| Formula | Space group | Case | Method | Remark | Formation energy per atom [eV per atom] | observed |
|---|---|---|---|---|---|---|
| In2SeS | P4/mmm | 1 + 1 superlattice | DFT-PBEsol | - | -0.44 | - |
| Ca$_{2}$Pt$_{2}$Zn | Immm, orthorhombic | - | r²SCAN+SOC | doubtful: it includes the strain energy of another functional's geometry | -0.92 | - |
| Hf$_{4}$MnFeIr$_{2}$ | P4/mmm, tetragonal | superlattice with 1/1 periodicity | SCAN+rVV10 | doubtful: it includes the strain energy of another functional's geometry | -0.78 | - |
| MnCoPtAl | F$\bar{4}$3m, cubic | - | RPA@PBEsol | doubtful: it includes the strain energy of another functional's geometry | -0.60 | - |
| BaSrAu$_{3}$Al$_{4}$As | Pmm2, orthorhombic | superlattice with 1/1 periodicity | DFT-PBEsol | - | -0.63 | - |
| BaSrCuO$_{3}$ | Pmmm, orthorhombic | superlattice with 1/1 periodicity | MACE-MPA-0 (machine-learned potential) | - | -2.12 | - |
| Nb$_{2}$Ta$_{2}$AlGa | P$\bar{3}$m1, trigonal | superlattice with 2/2 periodicity | DFT-PBEsol | - | -0.18 | - |
| CoPtCu | C2/m | - | DFT (r2SCAN) | doubtful: it includes the strain energy of another functional's geometry | -0.05 | - |
| MnPtNi2 | I-4m2 | - | OFR2 | not the ground state; doubtful: it includes the strain energy of another functional's geometry | -0.19 | - |
| TiNbMoCu | Pmmm, orthorhombic | superlattice with 1/1 periodicity | PET-OMat-S (machine-learned potential) | - | -0.07 | - |
| MoWAl$_{10}$ | P312, trigonal | superlattice with 1/1 periodicity | BLYP | - | -0.21 | - |
| CdAt$_{2}$ | I$\bar{4}$2d, tetragonal | - | DFT (r2SCAN) | - | -0.84 | - |
| CaAsH | R3m, rhombohedral | - | hybrid DFT (HSE06) | - | -0.76 | - |
| Cu$_{3}$Sn | P6$_{3}$/mmc, hexagonal | - | DFT (r2SCAN) | - | 0.02 | Cu3Sn (ε): formation enthalpy = -33 kJ/mol (298 K) |
| PbAt$_{2}$ | - | 2D slab | TPSS | doubtful: it includes the strain energy of another functional's geometry | -0.74 | - |
| Fe2CoPt | I4/mmm | - | RPA@PBEsol | doubtful: it includes the strain energy of another functional's geometry | -0.15 | - |
| Ba2Au3Al4As | P-4m2 | - | DFT-PBEsol | - | -0.62 | - |
| AgHgAlGaO$_{4}$ | P$\bar{6}$m2, hexagonal | superlattice with 2/2 periodicity | rSCAN | doubtful: it includes the strain energy of another functional's geometry | -1.76 | - |
| YInN | P3m1, trigonal | superlattice with 2/2 periodicity | WC | doubtful: it includes the strain energy of another functional's geometry | -0.81 | - |
| RbCN | R3m | - | RPA@r²SCAN | - | -0.41 | RbCN (Fm-3m): formation enthalpy = -117 kJ/mol (298.15 K) |
| LaLuK$_{2}$F$_{8}$ | P4/mmm, tetragonal | superlattice with 1/1 periodicity | SevenNet-l3i5 (machine-learned potential) | - | -3.75 | - |
| LaCoPt | Imma | - | DFT (r2SCAN) | doubtful: it includes the strain energy of another functional's geometry | -0.58 | - |
| FeCoNiPt | Pm, monoclinic | superlattice with 2/2 periodicity | DFT-PBEsol | - | -0.10 | - |
| HgCdSSe | R3m, rhombohedral | - | MACE-MPA-0 (machine-learned potential) | - | -0.40 | - |